Simulation summary

We ran RPBE on r2SCAN+rVV10 geometries on a shorted capacitor of tetragonal (P4mm) BaTiO3 (001) between Co-ended CoAl(001) electrodes (17 cation planes thick, ending in TiO2, CsCl-type CoAl strained to fit the film, abrupt single-domain model) (remark: the same calculation in r2SCAN+rVV10 missed its lab check; carriers spilled into the film in r2SCAN+rVV10, so barriers and fields reflect a pinned band edge, not the interface; includes any change in the interface's bonding) and found that its change in the electron barrier on polarization switching (pointing away from the electrode minus toward it) is 0.60 eV.
When a ferroelectric Pca2_1 Hf0.5Zr0.5O2(001) film sandwiched between W(110) electrodes under short-circuit conditions (8 cation planes thick, ordered alloy, bcc W strained to fit the film, abrupt single-domain model, polarization counted from cubic fluorite, with 1/2 F added for each outermost cation at its top interface, at the top electrode) is calculated with RPBE on r2SCAN+rVV10 geometries (remark: the same calculation in r2SCAN+rVV10 missed its lab check; includes any change in the interface's bonding), the change in the electron barrier on polarization switching (pointing away from the electrode minus toward it) is -0.48 eV.
We ran TASK on r2SCAN+rVV10 geometries on a ferroelectric Pca2_1 Hf0.5Zr0.5O2(001) film sandwiched between Mo(110) electrodes under short-circuit conditions (8 cation planes thick, ordered alloy, bcc Mo strained to fit the film, abrupt single-domain model, polarization counted from cubic fluorite, with 1/2 O added and 1/2 H added for each outermost cation at its top interface, at the top electrode) (remark: the same calculation in r2SCAN+rVV10 missed its lab check; includes any change in the interface's bonding) and found that its change in the electron barrier on polarization switching (pointing away from the electrode minus toward it) is 0.40 eV.
When a polar Pca2_1 Hf0.5Zr0.5O2(001) slab between the Zr faces of two ZrB2(0001) electrodes shorted together (monodomain ordered-alloy ferroelectric 8 cation layers thick, AlB2-type ZrB2 constrained to its in-plane lattice, abrupt interfaces, polarization with respect to Fm-3m fluorite) is calculated with PBEsol on r2SCAN+rVV10 geometries (remark: the same calculation in r2SCAN+rVV10 missed its lab check; includes any change in the interface's bonding), the change in the electron barrier on polarization switching (pointing away from the electrode minus toward it) is 0.34 eV.
When the Ir(111)/w-ZnO(0001)/Ir(111) capacitor in short circuit (8 cation layers, fcc iridium pseudomorphic to the film, single ferroelectric domain, abrupt junctions) is calculated with RPBE on r2SCAN+rVV10 geometries (remark: the same calculation in r2SCAN+rVV10 missed its lab check; carriers spilled into the film in r2SCAN+rVV10, so barriers and fields reflect a pinned band edge, not the interface; includes any change in the interface's bonding), the change in the electron barrier on polarization switching (pointing away from the electrode minus toward it) is -0.86 eV.
We ran PBEsol on r2SCAN+rVV10 geometries on a metal–ferroelectric–metal stack (P4mm KNbO3 (001) film, TiC (001) electrodes, short-circuited) (16 cation planes thick, ending in NbO2 below and KO above, rock-salt TiC strained to fit the film, abrupt single-domain model, at the top electrode) (remark: the same calculation in r2SCAN+rVV10 missed its lab check; the electrode is strained by up to 8.1%; sensitive to the k-mesh; carriers spilled into the film in r2SCAN+rVV10, so barriers and fields reflect a pinned band edge, not the interface; includes any change in the interface's bonding) and found that its change in the electron barrier on polarization switching (pointing away from the electrode minus toward it) is 0.59 eV.
We ran LDA on r2SCAN+rVV10 geometries on the Al(111)/w-Ga0.67Sc0.33N(0001)/Al(111) capacitor in short circuit (8 cation planes thick, ordered alloy with zigzag chains of the rarer cation, fcc Al strained to fit the film, single domain) (remark: the same calculation in r2SCAN+rVV10 missed its lab check; an electrode reconstructed; an interface reacted; includes any change in the interface's bonding) and found that its change in the electron barrier on polarization switching (pointing away from the electrode minus toward it) is -0.21 eV.
We ran RPBE on r2SCAN+rVV10 geometries on a short-circuited SrRuO3(001)/wurtzite AlN(0001)/SrRuO3(001) capacitor with RuO2-terminated electrodes (8 cation planes thick, cubic perovskite SrRuO3 strained to fit the film, single domain) (remark: the same calculation in r2SCAN+rVV10 missed its lab check; an electrode reconstructed; an interface reacted; sensitive to spin; includes any change in the interface's bonding) and found that its change in the electron barrier on polarization switching (pointing away from the electrode minus toward it) is 0.79 eV.
We ran RPBE on r2SCAN+rVV10 geometries on a shorted capacitor of tetragonal (P4mm) KNbO3 (001) between MoO2-ended SrMoO3(001) electrodes (17 cation planes thick, ending in KO, cubic perovskite SrMoO3 strained to fit the film, abrupt single-domain model) (remark: the same calculation in r2SCAN+rVV10 missed its lab check; sensitive to the k-mesh; carriers spilled into the film in r2SCAN+rVV10, so barriers and fields reflect a pinned band edge, not the interface; includes any change in the interface's bonding) and found that its change in the electron barrier on polarization switching (pointing away from the electrode minus toward it) is 0.43 eV.
When a shorted capacitor of tetragonal (P4mm) PbTiO3 (001) between Ni-ended NiAl(001) electrodes (17 cation planes thick, ending in PbO, CsCl-type NiAl strained to fit the film, abrupt single-domain model) is calculated with RPBE on r2SCAN+rVV10 geometries (remark: the same calculation in r2SCAN+rVV10 missed its lab check; includes any change in the interface's bonding), the change in the electron barrier on polarization switching (pointing away from the electrode minus toward it) is 0.65 eV.
We ran LDA on r2SCAN+rVV10 geometries on a short-circuited LaNiO3(001)/wurtzite AlN(0001)/LaNiO3(001) capacitor with LaO-terminated electrodes (8 cation layers thick, cubic perovskite LaNiO3 strained to match the film, single domain with abrupt interfaces) (remark: the same calculation in r2SCAN+rVV10 missed its lab check; an electrode reconstructed; a band edge is near the Fermi level in r2SCAN+rVV10, so carriers may spill into the film; includes any change in the interface's bonding) and found that its change in the electron barrier on polarization switching (pointing away from the electrode minus toward it) is 4.00 eV.
When the Mo(110)/w-Al0.67Sc0.33N(0001)/Mo(110) capacitor in short circuit (8 cation planes thick, ordered alloy with zigzag chains of the rarer cation, bcc Mo strained to fit the film, abrupt single-domain model, with 1 N added for each outermost cation at its top interface, at the bottom electrode) is calculated with TASK on r2SCAN+rVV10 geometries (remark: the same calculation in r2SCAN+rVV10 missed its lab check; an electrode reconstructed; includes any change in the interface's bonding), the change in the electron barrier on polarization switching (pointing away from the electrode minus toward it) is -0.22 eV.
We ran PBEsol on r2SCAN+rVV10 geometries on a shorted capacitor of tetragonal (P4mm) PbTiO3 (001) between Pt(001) electrodes (13 cation planes thick, ending in TiO2, fcc Pt strained to fit the film, abrupt single-domain model) (remark: the same calculation in r2SCAN+rVV10 missed its lab check; a band edge is near the Fermi level in r2SCAN+rVV10, so carriers may spill into the film; includes any change in the interface's bonding) and found that its change in the electron barrier on polarization switching (pointing away from the electrode minus toward it) is 0.52 eV.
When a shorted KNbO3 FeCAP (P4mm phase, (001) orientation) with SrO-terminated SrIrO3(001) on both sides (17 cation layers, NbO2-terminated, cubic perovskite SrIrO3 strained to match the film, abrupt interfaces, single domain) is calculated with spin-polarized r2SCAN+rVV10 on geometries relaxed without spin (remark: the same calculation in r2SCAN+rVV10 missed its lab check; sensitive to the k-mesh; carriers spilled into the film in r2SCAN+rVV10, so barriers and fields reflect a pinned band edge, not the interface; includes any change in the interface's bonding), the change in the electron barrier on polarization switching (pointing away from the electrode minus toward it) is 0.58 eV.
When a (001)-oriented ferroelectric BaTiO3 film (P4mm) sandwiched between short-circuited iridium-terminated IrAl(001) electrodes (16 cation planes thick, ending in TiO2 below and BaO above, CsCl-type IrAl strained to fit the film, abrupt single-domain model, at the top electrode) is calculated with PBEsol with a finer k-mesh on r2SCAN+rVV10 geometries (remark: the same calculation in r2SCAN+rVV10 missed its lab check; the electrode is strained by up to 6.2%; a band edge may be pinned at the Fermi level; carriers spilled into the film in r2SCAN+rVV10, so barriers and fields reflect a pinned band edge, not the interface; includes any change in the interface's bonding), the change in the electron barrier on polarization switching (pointing away from the electrode minus toward it) is -0.79 eV.
When a short-circuited RuAl(110)/ZrO2(001)/RuAl(110) capacitor with a ferroelectric Pca2_1 film (8 cation layers thick, CsCl-type RuAl strained to match the film, abrupt interfaces, single domain, polarization referenced to cubic fluorite) is calculated with PBEsol on r2SCAN+rVV10 geometries (remark: the same calculation in r2SCAN+rVV10 missed its lab check; includes any change in the interface's bonding), the change in the electron barrier on polarization switching (pointing away from the electrode minus toward it) is -0.17 eV.